Computed values

Task: estimate the r2SCAN+rVV10 result for Sm6BiO12 (R-3).
Answer: ρ_calc 7.68 g/cm3, energy relative to competing phases 17 meV/atom and total density of states (TDOS) at E_F 0.41 per eV per atom